| Formula | Space group | Functional | Average DOS within approximately ±0.2 eV of the Fermi level [states/eV per atom] | Spin polarization near the Fermi level [%] | Maximum spin magnetic moment on a single atom [μ_B] |
|---|---|---|---|---|---|
| MnCr2GeSe6 | R3 | rSCAN | 0.391 | 36.86 | 3.955 |